Simulation summary

When BaCaPd4In2 intermetallic (P-6m2) is calculated with r²SCAN (remark: metallic, and in good metals electrons carry most of the heat), the K/μ is 2.20, the vl is 3.38 km s⁻¹, the S-wave velocity VS is 1.80 km s⁻¹, the vm is 2.01 km s⁻¹, the Debye temperature θD is 210 K and the theoretical minimum κL is 0.48 W/m·K.
We ran r²SCAN on Ca2Pd2Ag3 intermetallic (C2/m) (remark: metallic, and in good metals electrons carry most of the heat) and found that its K/μ is 3.09, its vl is 3.80 km s⁻¹, its S-wave velocity VS is 1.81 km s⁻¹, its vm is 2.03 km s⁻¹, its Debye temperature θD is 220 K and its theoretical minimum κL is 0.55 W/m·K.
When the bismuth tantalum oxide Bi6TaO12 (R-3) is calculated with r²SCAN (remark: metallic, and in good metals electrons carry most of the heat), the K/μ is 2.49, the vl is 3.56 km s⁻¹, the S-wave velocity VS is 1.82 km s⁻¹, the vm is 2.04 km s⁻¹, the Debye temperature θD is 244 K and the theoretical minimum κL is 0.65 W/m·K.
We ran r²SCAN on CaYP7O20 (C2/c) and found that its K/μ is 1.42, its vl is 5.76 km s⁻¹, its S-wave velocity VS is 3.48 km s⁻¹, its vm is 3.84 km s⁻¹, its Debye temperature θD is 463 K and its theoretical minimum κL is 1.2 W/m·K.
We ran r²SCAN on MgPt12In3 intermetallic (P4/mmm) (remark: metallic, and in good metals electrons carry most of the heat) and found that its K/μ is 3.00, its vl is 4.21 km s⁻¹, its S-wave velocity VS is 2.02 km s⁻¹, its vm is 2.27 km s⁻¹, its Debye temperature θD is 269 K and its theoretical minimum κL is 0.72 W/m·K.
We ran r²SCAN+rVV10 on LiHSO4 (P21/c) and found that its K/μ is 2.03, its vl is 4.25 km s⁻¹, its S-wave velocity VS is 2.31 km s⁻¹, its vm is 2.58 km s⁻¹, its Debye temperature θD is 347 K and its theoretical minimum κL is 1.0 W/m·K.
When the calcium rhodium copper germanide CaRhCuGe2 (I-4m2) is calculated with r²SCAN (remark: metallic, and in good metals electrons carry most of the heat), the K/μ is 2.51, the vl is 4.76 km s⁻¹, the S-wave velocity VS is 2.43 km s⁻¹, the vm is 2.72 km s⁻¹, the Debye temperature θD is 311 K and the theoretical minimum κL is 0.79 W/m·K.
When SrCo2(AsO4)2 (P-1) is calculated with r²SCAN+U, the K/μ is 2.06, the vl is 5.01 km s⁻¹, the S-wave velocity VS is 2.72 km s⁻¹, the vm is 3.03 km s⁻¹, the Debye temperature θD is 386 K and the theoretical minimum κL is 1.1 W/m·K.
When TaV2Sn intermetallic (P4/mmm) is calculated with r²SCAN (remark: metallic, and in good metals electrons carry most of the heat), the K/μ is 1.58, the vl is 4.87 km s⁻¹, the S-wave velocity VS is 2.85 km s⁻¹, the vm is 3.16 km s⁻¹, the Debye temperature θD is 367 K and the theoretical minimum κL is 0.90 W/m·K.
When PbC4O4 (I41/amd) is calculated with r²SCAN, the K/μ is 4.78, the vl is 4.37 km s⁻¹, the S-wave velocity VS is 1.77 km s⁻¹, the vm is 2.00 km s⁻¹, the Debye temperature θD is 239 K and the theoretical minimum κL is 0.71 W/m·K.
When the lead holmium copper selenide PbHoCuSe3 (Pnma) is calculated with r²SCAN, the K/μ is 2.02, the vl is 3.36 km s⁻¹, the S-wave velocity VS is 1.84 km s⁻¹, the vm is 2.05 km s⁻¹, the Debye temperature θD is 211 K and the theoretical minimum κL is 0.47 W/m·K.
When Ti3Ru4Zn intermetallic (R-3m) is calculated with r²SCAN (remark: metallic, and in good metals electrons carry most of the heat), the K/μ is 2.31, the vl is 6.24 km s⁻¹, the S-wave velocity VS is 3.27 km s⁻¹, the vm is 3.66 km s⁻¹, the Debye temperature θD is 451 K and the theoretical minimum κL is 1.2 W/m·K.
When Sc4N2S3 (C2/m) is calculated with r²SCAN, the K/μ is 1.72, the vl is 7.41 km s⁻¹, the S-wave velocity VS is 4.24 km s⁻¹, the vm is 4.71 km s⁻¹, the Debye temperature θD is 541 K and the theoretical minimum κL is 1.3 W/m·K.
When Ba2AlRuO6 (Fm-3m) is calculated with r²SCAN, the K/μ is 1.69, the vl is 6.82 km s⁻¹, the S-wave velocity VS is 3.92 km s⁻¹, the vm is 4.36 km s⁻¹, the Debye temperature θD is 562 K and the theoretical minimum κL is 1.5 W/m·K.
We ran r²SCAN on the vanadium tungsten chromium boride VW3Cr2B4 (Amm2) (remark: metallic, and in good metals electrons carry most of the heat) and found that its K/μ is 1.45, its vl is 7.26 km s⁻¹, its S-wave velocity VS is 4.35 km s⁻¹, its vm is 4.82 km s⁻¹, its Debye temperature θD is 660 K and its theoretical minimum κL is 1.9 W/m·K.
We ran r²SCAN on Na6O(SO4)2 (Fm-3m) and found that its K/μ is 2.03, its vl is 5.60 km s⁻¹, its S-wave velocity VS is 3.05 km s⁻¹, its vm is 3.40 km s⁻¹, its Debye temperature θD is 430 K and its theoretical minimum κL is 1.2 W/m·K.